DFT results

Calculations on Sn3Ge3S2Te4 (space group #6) with MACE-MPA-0 (machine-learned potential) yield a lowest zone-center optical phonon frequency (negative if imaginary) of 13.56 cm^-1.

With DFT-PBEsol, we obtain for ordered AlAs0.8P0.2 (space group #82) (remark: without LO-TO splitting) a highest-frequency Γ mode without LO–TO splitting of 406 cm^-1.

With SevenNet-0 (machine-learned potential), we obtain for CoPt4Ni3 (space group I4/mmm) an elastic stiffness coefficient c44 of 101.5 GPa, a Poisson's ratio (Hill) of 0.356, a longitudinal sound velocity v_l (polycrystalline) of 4.635 km/s, a shear sound speed (polycrystalline) of 2.190 km/s and a Debye temperature from elastic constants of 309.1 K.

Calculations on Y2CoPdC (space group #123) with DFT-HSE06 yield an electronic density of states near the Fermi level (within about 0.2 eV) of 0.338 states/eV per atom.

With PET-OMat-S (machine-learned potential), we obtain for La3Cu4Ga4 (space group #217) a bulk modulus of 74 GPa.

Calculations on Na6Si2O7 (space group #12) with r²SCAN+rVV10 yield a calculated minimum direct energy gap of 2.971 eV.

With DFT (LDA), we obtain for FeGa2Al6 (space group #189) (↑↑↓ spin order) a calculated E_gap of 0.00 eV.

With PET-OMat-S (machine-learned potential), we obtain for CePtGa2 (space group #63) a formation enthalpy of -0.85 eV atom⁻¹.

With MACE-MPA-0+D3(BJ) (machine-learned potential), we obtain for C7H8N4Te (space group #4) (biaxially strained by -1% in the (010) plane) a strain energy of 0.182 meV atom⁻¹ and an average in-plane stress (tensile positive) of -0.288 GPa.

Calculations on chalcopyrite-type CuPN2 (biaxially strained by +2.4% in the (001) plane) with r²SCAN+D3(BJ) yield a photon energy at which the absorption coefficient reaches 10 μm⁻¹ of 3.484 eV, a R at 589 nm of 18.65 %, an index of refraction at 589 nm of 2.520, a k at 589 nm of 0.000, an index of refraction at 193 nm of 2.213 and a k at 193 nm of 0.834.

With PET-OMat-S (machine-learned potential), we obtain for BaHfN2 (space group #129) a V/N of 18.2 A^3/atom.

Calculations on V3Ag2 (space group #139) with PET-OMat-S (machine-learned potential) (remark: without LO-TO splitting) yield a highest-frequency Γ mode without LO–TO splitting of 306 cm^-1.

Calculations on RbMnSe2 (space group #15) with DFT-PBEsol yield an electronic density of states near the Fermi level (within about 0.4 eV) of 0.632 states/eV per atom and a maximum atom-resolved spin moment of 2.794 μ_B.

With r²SCAN+rVV10, we obtain for NbSnS3Se (space group #156) a mass density of 4.886 g/cc, an average nearest-neighbour interatomic distance of 2.543 Å, a cell parameter a of 3.557 Å, a unit cell dimension c of 12.00 Å and a ⟨d⟩ from the Sn site to its 6 NNs of 2.545 Å.

With SevenNet-0 (machine-learned potential), we obtain for Y3PdNiCuIn3 (space group P-6) a formation enthalpy of -0.61 eV atom⁻¹.

With BLYP, we obtain for La3YAu4Pb4 (space group #12) (remark: doubtful: it includes the strain energy of another functional's geometry) a formation enthalpy of -0.59 eV atom⁻¹.

Calculations on IrRu (space group #164) with DFT-r2SCAN yield an electronic density of states near the Fermi level (within about 0.2 eV) of 0.941 states/eV per atom, a Hill shear modulus of 167.3 GPa, an aggregate Young's modulus Y (VRH) of 434.3 GPa, an elastic stiffness coefficient c11 of 635.8 GPa, an elastic stiffness coefficient c12 of 214.6 GPa and an elastic stiffness coefficient c13 of 212.0 GPa.

With rVV10, we obtain for C5FeO5 (space group #15) an electron band mass of 4.64 m₀.

With DFT-r2SCAN, we obtain for IrPtNi4Si6 (space group #25) a V/N of 12.4 A^3/atom.

Calculations on LaCuSe3 (space group #167) with LAK yield an electronic density of states near the Fermi level (within about 0.4 eV) of 0.369 states/eV per atom.

With DFT-PBEsol, we obtain for YbFCl (space group #129) (remark: doubtful: two programs disagree under PBEsol; 4f levels left out) a calculated minimum direct energy gap of 5.680 eV.

With PET-OMat-S (machine-learned potential), we obtain for Mg3Cu2Hg2P4 (space group #164) a bulk modulus of 72 GPa.

Calculations on NbNi2Cu3Al2 (space group #156) with DFT-r2SCAN yield a cell parameter a of 4.024 Å, a unit cell dimension c of 7.540 Å, a mass density of 7.145 g/cc and an average nearest-neighbour interatomic distance of 2.420 Å.

With DFT-PBEsol, we obtain for GaFe (space group #221) a Debye temperature from elastic constants of 467.7 K.